Within r2SCAN, a (110) slab of AlPt2Co3 (~8 Å thick ({110} of the parent tetragonal lattice), outermost Al replaced by Cu) is found to have a work function φ of 5.0 eV.
Within PBEsol, a PdCaAs2(001) slab in #63 (4.6 Å thin film) is found to have a work function φ of 4.3 eV.
The (100) surface of KMnSb in P4/nmm (6.8 Å film) was studied in PBEsol (remark: not the ground state), where its work function φ equals 2.4 eV.
The (110) surface of Sc3Zn2Ga in P4/mmm (7.0 Å film) was studied in PBEsol, where its work function φ equals 4.0 eV.
Within r2SCAN, a Ga2Mn2Sc2C(100) slab in #12 (8.7 Å thin film) is found to have a work function φ of 4.0 eV.
Within WC, a SnAg3(0001) slab in #194 (9.5 Å thin film) is found to have a work function φ of 4.4 eV.
The (101) surface of NbCrN in P4/nmm (5.5 Å film) was studied in HSE06, where its work function φ equals 4.1 eV.
a Ti6N2O(10-10) slab in #162 (17.8 Å thin film) was studied in HISS, where its work function φ equals 2.9 eV.
Within BEEF-vdW, a Sc2PBi(11-20) slab in #166 (5.7 Å thin film) is found to have a work function φ of 4.4 eV.
Within LDA, a Ni2PtRu(110) slab in #123 (9.3 Å thin film) is found to have a work function φ of 5.4 eV.
an Au4BaAs2(100) slab in #12 (12.0 Å thin film) was studied in HSE06, where its work function φ equals 4.0 eV.
an In2Pd(010) slab in #70 (9.8 Å thin film) was studied in r2SCAN+SOC, where its work function φ equals 4.1 eV.
Within PBEsol, a GaMn2Ge(100) slab in #107 (6.8 Å thin film) (remark: doubtful) is found to have a work function φ of 4.0 eV.
A (10-10) slab of ordered TaW4.5Mo0.5 (thickness ≈ 8 Å, indexed as {211} in the underlying cubic cell, Co substituted for the outermost W) was studied in r2SCAN (remark: doubtful), where its work function φ equals 4.2 eV.
A (001) slab of BiMnSe2Br (≈13-Å-thick layer) was studied in LDA (remark: not the ground state), where its work function φ equals 4.0 eV.
Within HSEsol, a NiSrGe2(100) slab in #65 (10.3 Å thin film) is found to have a work function φ of 3.6 eV.
Within r2SCAN, the (100) surface of ScPd5Ag2 in I4/mmm (6.0 Å film) is found to have a work function φ of 4.4 eV.
The (001) surface of CaIrGa4 in Pmma (13.8 Å film) was studied in HSE06, where its work function φ equals 3.3 eV.
A (110) slab of GaZn2Au (≈7 Å thick, Au → Ni substitution at the outermost Au sites) was studied in r2SCAN, where its work function φ equals 4.5 eV.
a Sn2Al3FeY3(10-10) slab in #189 (12.4 Å thin film) was studied in r2SCAN, where its work function φ equals 3.3 eV.
A (101) film of LaYAu4 (about 10 Å thick) was studied in HSE06, where its work function φ equals 4.2 eV.
Within HSE06, an InLa3Mg2(101) slab in #123 (14.8 Å thin film) is found to have a work function φ of 2.9 eV.
Within OFR2, the (110) surface of V3CoNi2 in P4/mmm (7.1 Å film) is found to have a work function φ of 4.4 eV.
an Al2Ag2Ba(100) slab in #129 (4.6 Å thin film) was studied in HSE06, where its work function φ equals 3.0 eV.